Simulation summary

Sc₃In₃ZrSe₈ (space group R-3m) by HSE06 → theoretical smallest direct gap 0.495 eV
BaAu₂P₄ (space group Fddd), +1% biaxial strain in the (010) plane by HSE06 → theoretical smallest direct gap 1.141 eV, energy relative to the unstrained structure 0.699 meV atom⁻¹, average of the two in-plane principal stresses (tension taken as positive) 0.477 GPa
Zn₃HgS₂Se₂ (space group R3m) by r2SCAN → theoretical smallest direct gap 1.123 eV
MgBeAsH (space group P3m1), on the lattice of MgBePH by HSE12 (remark: doubtful) → theoretical smallest direct gap 3.737 eV